DFT results

formula & space group & system & method & remark & electron effective mass [m_e] \\
\hline
trigonal Ga2AlAs3 & P3m1 & - & PW91 & - & 0.06 \\
tetragonal ordered CsCl0.8I0.2 & P4/mmm & - & r²SCAN & - & 0.46 \\
trigonal Mg3SSeTe & P3m1 & at 0.5 GPa & WC & - & 0.20 \\
orthorhombic ordered Al0.5Ga0.5As0.5P0.5 & Pmm2 & - & r²SCAN & doubtful & 0.38 \\
Hf2SnSiO8 & I-4m2 & - & PBE & - & 0.58 \\
orthorhombic AlTaO4 & Cmc2_1 & +2.25% shear strain between [001] and [010] & PBEsol & doubtful & 2.15 \\
orthorhombic ZrSnSi2O8 & Immm & - & r²SCAN & - & 0.38 \\
trigonal MgZn2O3 & P3m1 & - & rSCAN & - & 0.25 \\